| Crystal | Symmetry | System | Theory | Result |
|---|---|---|---|---|
| MgNiRhSb | F$\bar{4}$3m | 121Sb Mössbauer spectroscopy | r²SCAN | chemical isomer shift of antimony with respect to InSb 3.49 mm/s; Sb quadrupole coupling constant 0.00 mm/s |
| SbOF (antimony(III) oxyfluoride) | Pnma | 121Sb Mössbauer spectroscopy | r2SCAN+rVV10 | chemical isomer shift of antimony with respect to InSb -6.58 mm/s; Sb quadrupole coupling constant 17.41 mm/s; electric field gradient V$_{zz}$ at Sb -39.7 ×10²¹ V/m²; Sb-site field-gradient asymmetry parameter 0.30 |
| KAg2SbSe4 | I-42m | 121Sb Mössbauer spectrum | r2SCAN+rVV10 | chemical isomer shift of antimony with respect to InSb 0.94 mm/s; Sb quadrupole coupling constant -0.71 mm/s; electric field gradient V$_{zz}$ at Sb 1.62 ×10²¹ V/m²; Sb-site field-gradient asymmetry parameter 0.00 |
| Zr$_2$CSb | P6$_3$/mmc | 121Sb Mössbauer spectroscopy | r²SCAN | chemical isomer shift of antimony with respect to InSb 0.30 mm/s; Sb quadrupole coupling constant 9.16 mm/s; electric field gradient V$_{zz}$ at Sb -20.9 ×10²¹ V/m²; Sb-site field-gradient asymmetry parameter 0.00 |